Simulation summary

| Crystal | Symmetry | Case | Method | Remark | Result |
|---|---|---|---|---|---|
| Ga2ScInN4 | R-3m | - | PET-MAD-S 1.6 (machine-learned potential) | - | mean lattice thermal conductivity at 300 K 4.999 W/(m K); lattice thermal conductivity across the c axis at 300 K 5.558 W/(m K); lattice thermal conductivity along the c axis at 300 K 3.880 W/(m K); mean lattice thermal conductivity at 300 K with a single isotope of each element 5.011 W/(m K) |
| Pb2SnS2Se | I4/mmm | - | PET-OMat-S (machine-learned potential) | - | bulk modulus 49 GPa |
| stishovite (SiO2) | P42/mnm | at 2 GPa | r2SCAN meta-GGA | - | hole mass (harmonic mean over directions) 1.229 m_e |
| HgCd2S3 | P3m1 | - | DFT-LDA | doubtful: the gap is so narrow that the bands may be inverted | electron effective mass 0.04 electron masses |